Calculated properties

* Al3GaSb4 (space group P-43m), -2% biaxial strain in the (001) plane: mBJ calculated band gap 1.0 eV
* SiGeO₄ (space group P2₁/c), +2.25% biaxial strain in the (001) plane: HSE06@PBE calculated band gap 4.8 eV